Simulation summary

With DFT (PBEsol), we obtain for diffusion of the pair of substitutional As and a vacancy on Si sites along the Σ11 (113)[1-10] symmetric tilt grain boundary in fluorite NiSi2 (remark: not checked against measurements) a segregation energy referenced to the identical defect in bulk NiSi2 (negative values favor segregation) of -0.90 eV.
Calculations on diffusion of the pair of substitutional S and a vacancy on Si sites along the coincidence interface of Si-terminated NiSi2(111) with Si-terminated 3C-SiC(111) (matched at 9:13 surface cells, rotated by 13.9°, SiC strained by 2.9% and 2.9%) with RPBE (remark: the same calculation in r2SCAN missed its lab check; an idealized interface) yield a segregation energy referenced to the identical defect in bulk NiSi2 (negative values favor segregation) of -0.91 eV.